At the DFT-PBEsol level, WMoO6 (P4mm) (+2% biaxial strain in the (001) plane, other dimensions held) shows an E_strain of 16.48 meV per atom and an avg. in-plane stress (+ = tension) of 9.563 GPa.